DFT results

Compound	System	Theory	Remark	Mean H-O ICOHP (added H bonded to 1 O) [eV]	Mean H-O bond order ICOBI (added H bonded to 1 O)
bare TiO$_2$-terminated tetragonal SrTiO$_3$(001) after adsorption of 2.5 HF per nm²	1.21 nm² surface cell	r2SCAN+rVV10	a rebuilt layer, which a real surface needn't reach; from a provisional projection	-9.42	0.79